Crystal & Space group & Theory & Remark & Energy of mixing from Nb3Cu and Nb3Pb in the Pm-3n structure [meV/atom] \\
\hline
cubic Nb₆CuPb & Pm3̄, no. 200 & PET-MAD-S 1.6 (machine-learned potential) & - & 48.01 \\
cubic Nb₁₂Cu₃Pb & Fm3̄, no. 202 & optPBE-vdW & doubtful: it includes the strain energy of another functional's geometry & 27.59 \\